Ag2LiSi (Fm-3m, No. 225) | PBEsol | volume 14.7 Å³/atom